Calculated properties

* wurtzite AlN with hafnium substituted on 12.5% of cation sites and a compensating cation-vacancy concentration of 4.17% of cation sites, stress-free, one quasi-random Al40Hf6N48 cell, lowest unconstrained path found for polarization reversal in 48 formula units: r²SCAN+rVV10 volume per cation site (at the transition state) 22.04 Å³, c/a ratio (at the transition state) 1.578, computed band gap (at the transition state) 3.19 eV
* bare W(100), one impact of a neutral 15 eV He atom, incident along the normal, on a line that passes 0.93 Å from W at the top and 1.44 Å from W 1.5 Å below the top, slab at 0 K: r²SCAN molecular dynamics (remark: one trajectory, not a mean) kinetic energy of the atoms that stay (at the run's end, after 126 fs) 0.80 eV, gain in potential energy (at the run's end, after 126 fs) 1.01 eV, energy carried off by the damping that stands for the surrounding solid (at the run's end, after 126 fs) 0.15 eV
* ring-C6 adsorbed on Ru(10-15), ring-C6: a ring of bare carbon atoms: optB88-vdW//rev-vdW-DF2 (remark: the same calculation in rev-vdW-DF2 missed its lab check) formation energy (against CH4(g) and H2(g)) 9.54 eV
* amorphous SiO$_2$ surface with a Si-CH$_3$ density of 4.1 nm⁻², MoCl5 adsorbed, 1.45 nm² cell: r²SCAN+rVV10 (remark: one patch of a glass that a learned potential made; the slab may have a lower form) change in the cell's dipole moment on adsorption (positive if its positive end points outward) -0.17 e Å, zero-point correction to the adsorption energy 0.01 eV, harmonic entropy of adsorption (250 °C, 1 bar) -168 J/(mol K)
* delta-TiN, W$_{Ti}$–V$_{Ti}$ pair, in the lowest form on its migration path: r2SCAN (remark: a rival form or path lies close; not checked against measurements) lowest principal value of the elastic dipole (positive if it expands the crystal) -5.1 eV, middle principal value of the elastic dipole (positive if it expands the crystal) -5.1 eV, highest principal value of the elastic dipole (positive if it expands the crystal) -3.0 eV
* the reaction C2H5* → C2H4* + H* on Al-terminated θ-CuAl2(001) precovered with 4.1 C2H5 per nm², 1.46 nm² cell: optB88-vdW//rev-vdW-DF2 (remark: not checked against measurements; the surface itself rearranges) reaction energy (each species adsorbed separately) 0.17 eV
* slab model of the orthorhombic Pca21 ZrO$_2$ (010) surface (free-standing, 6 cation layers), polar axis c, with 1 × (O replaced by 2 Cl) on each face per 27 Å² cell: r²SCAN+rVV10 (remark: not checked against measurements) mean bond length of Cl bound to 2 cations (at the surface) 2.62 Å, mean Bader charge of Cl bound to 2 cations (at the surface) -0.64 e, mean bond length of O bound to 2 cations (at the surface) 1.91 Å, mean Bader charge of O bound to 2 cations (at the surface) -1.14 e, mean bond length of O bound to 4 cations (at the surface) 2.19 Å, mean Bader charge of O bound to 4 cations (at the surface) -1.36 e
* wurtzite GaN [P6$_3$mc], Ge$_{Ga}$–V$_{Ga}$ pair, charge +1, spin 3/2, about C1 symmetry, nucleus: Ga with 4 N at 1.93 to 1.94 Å, 1.94 Å from the atom with the most spin: HSE06 (remark: the ground state is unsure; the isotropic part lacks core polarization) principal ⁶⁹Ga hyperfine value (smallest in size) -30.7 MHz, principal ⁶⁹Ga hyperfine value (middle in size) -33.4 MHz, principal ⁶⁹Ga hyperfine value (largest in size) -34.3 MHz
* free pair of neutral cadmium and indium atoms, lowest electronic state found, spin-unrestricted: scalar-relativistic r²SCAN expectation value of S² (1.4 Å apart) 3.76, expectation value of S² (1.5 Å apart) 3.76, expectation value of S² (1.6 Å apart) 0.76, expectation value of S² (1.8 Å apart) 0.76, expectation value of S² (2 Å apart) 0.76, expectation value of S² (2.2 Å apart) 0.76
* Rh(CH$_2$CHCH)(CO)$_2$ adsorbed on Rh(111) with an O precoverage of 9.9 nm⁻², 1.01 nm² cell: RPBE//rev-vdW-DF2 (remark: the same calculation in rev-vdW-DF2 missed its lab check on clean surfaces; the layer rearranges into a higher form than its reference, and a lower one may exist; the search may have missed a lower arrangement of the layer) formation energy (against Rh(s), CH4(g), H2O(g) and H2(g)) 9.39 eV
* TiSi$_2$ [Fddd], unsupported 0.41-nm-thick nanosheet with (010) faces, made, with a the shortest axis and c the longest, 6 atomic layers, both faces Si-terminated and cut 0.72 Å above the next Ti layer, 300 K, current along [10-1]: r2SCAN (remark: not checked against measurements; partly reconstructed from the ideal cut; very sensitive to the Fermi level) ballistic conductance per width 1.27 G₀/nm, ballistic conductance per cross-sectional area 0.239 ×10¹⁵ S/m², ratio to the bulk's ballistic conductance per area 0.411, ratio to the bulk's conductivity (at the same constant relaxation time) 0.172
* zincite (ZnO), V$_{O}$, charge +1, spin 1/2, about C3v symmetry: PBEsol on HSE06 geometries (remark: this charge is never the stable one) net spin on all the O atoms 0.43 electrons, net spin on all the Zn atoms 0.57 electrons
* RhI$_3$ adsorbate on Si-terminated RhSi(011) with the MnP structure (lattice axes b < a < c): RPBE//rev-vdW-DF2 (remark: the same calculation in rev-vdW-DF2 missed its lab check on binding energies) harmonic free energy of adsorption at 10 Pa (200 °C) -2.03 eV, harmonic free energy of adsorption at 10 Pa (300 °C) -1.74 eV, harmonic free energy of adsorption at 10 Pa (400 °C) -1.46 eV
* N2H4 adsorbed on hydroxylated bixbyite Y2O3(111), with 3.1 bridging OH per nm², coverage 0.52 per nm², intact: rev-vdW-DF2//r²SCAN+rVV10 (remark: not checked against measurements) adsorption energy (negative if bound) -1.17 eV
* La/Na co-substituted Sr$_2$TiO$_4$ (Ruddlesden-Popper phase, 2 La and 2 Na replacing Sr in 4 f.u.), lowest arrangement found, stress-free, space group Cmm2, the ideal Ruddlesden-Popper cell's axes a ≤ b, single domain at 0 K and fixed strain: LDA (remark: the same calculation in r2SCAN+rVV10 missed its lab check) permittivity between fields of ±1 MV/cm (along a) 44.4, polarization induced by 1 MV/cm (along a) 3.84 μC/cm², energy density stored at 1 MV/cm (along a) 1.92 J/cm³
* MoSi$_2$ [I4/mmm], Si$_{Mo}$: PBEsol + dilute-defect thermodynamics (remark: not checked against measurements; may not be converged with the cell's size) effective formation energy at low temperature (stoichiometric crystal) 3.92 eV
* HfZrO$_4$ [P2$_1$], Ti$_{Zr}$, an ordered alloy: DD-RSH-CAM (remark: this method missed its lab check) lowest stable charge -2 e
* β-Si$_3$N$_4$(0001) covered with NH$_2$ (6.0 nm⁻²) and NH (6.0 nm⁻²), band of the symmetric N-H stretch of NH2 bonded to Si (2 modes per cell) at the reacting site after the step N-MoF5* + NH3 → N-MoF4(NH2)* + HF (earlier: MoF6 binds at N-H and loses F as HF; one surface proton had also moved), 1.5 nm² cell: PBEsol (remark: not checked against measurements; the product may have lower forms; rough, from few k-points) infrared intensity (per cell, summed over both in-plane directions) 220 km/mol
* gas-phase dissociative electron attachment e⁻ + Mo(MeCp)(CO)2 → Mo(CO)2⁻ + MeCp: B2GP-PLYP-D3(BJ)//ωB97X-D3(BJ) (remark: not checked against measurements) thermochemical threshold energy at 0 K 3.26 eV
* amorphous InGaZnO4 of low density (5.24 g/cm³), In atom (neighbours O at 2.09, 2.10, 2.15, 2.28, 2.34 and 2.40 Å; nearest metal Zn at 3.17 Å; 2.78 Å from the defect) at interstitial H (charge +1; as a hydroxyl; nearest metals Zn at 2.5 Å, Zn at 2.5 Å, In at 2.8 Å, In at 2.8 Å and Ga at 2.9 Å): r2SCAN (remark: not checked against measurements; a learned potential made the glass; includes a lasting rearrangement of the glass; without the cell's charged background, about 0.2 eV higher per unit of positive charge; with the core hole its sign may differ) initial-state In 1s binding-energy shift (relative to its element's mean in the defect-free film) 0.27 eV, initial-state In 1s binding-energy shift (relative to the same atom without the defect) 0.34 eV
* reaction MoCp(CO)2(NO)* → MoCp(CO)2* + NO* on Mo(111): RPBE//rev-vdW-DF2 (remark: this method puts whole depositions too far uphill) reaction energy (each species adsorbed separately) -0.01 eV
* BN [F-43m], interstitial O, neutral: HSE06 (remark: from a small supercell, whose images affect the defect strongly) on-site force constant of O (softest direction) 14.1 eV/Å², on-site force constant of O (intermediate direction) 45.6 eV/Å², on-site force constant of O (stiffest direction) 81.2 eV/Å²
* AlCl adsorbate on the Al/Ir-terminated IrAl(110) facet: detailed balance with unit sticking on rev-vdW-DF2 (remark: this method missed its lab check on binding energies) log10 of the desorption rate constant in s⁻¹ (200 °C) -18.6, log10 of the desorption rate constant in s⁻¹ (300 °C) -12.6, log10 of the desorption rate constant in s⁻¹ (400 °C) -8.4
* amorphous In-Zn-O with In:Zn = 1:5, O atom (bonded to 1 In and 3 Zn; 3.32 Å from the defect) at an O vacancy (charge 0; the missing O was bonded to 3 In and 2 Zn; nearest metals In at 1.5 Å, Zn at 2.2 Å, Zn at 2.3 Å, In at 2.6 Å and In at 2.6 Å): LAK on r²SCAN geometries (remark: such values missed their lab check; a learned potential made the glass; the sign means little, as η is near 1) quadrupole coupling C_Q of ¹⁷O 1.21 MHz